1. Ba2CuH5 [Ama2]: r²SCAN+rVV10 magnetic moment 0.00 μB per atom
2. NaGdI4 [P2/c]: DFT-r2SCAN magnetic moment 0.00 μB per atom
3. Mg5Zn4O9 [P-3m1]: DFT-r2SCAN magnetic moment 0.00 μB per atom
4. Ag2HgGeSe2S2 [P1]: DFT-r2SCAN magnetic moment 0.00 μB per atom
5. PrPt4Tl [I4/mmm]: DFT-r2SCAN (remark: 4f moments left out) magnetic moment 0.00 μB per atom
6. Lu16W7ReO47N [P1]: r²SCANh magnetic moment 0.00 μB per atom
7. TlYZnS3 [Cmcm]: r²SCAN+rVV10 magnetic moment 0.00 μB per atom
8. NaCaO(OH) [Cmcm]: r²SCAN+rVV10 magnetic moment 0.00 μB per atom